Calculated properties

## Na2H8AsPO10 in Pm
SCAN results
remark: doubtful: it includes the strain energy of another functional's geometry
mixing energy relative to NaH4AsO5 and NaH4PO5 in the P21/m structure: 0.509 meV per atom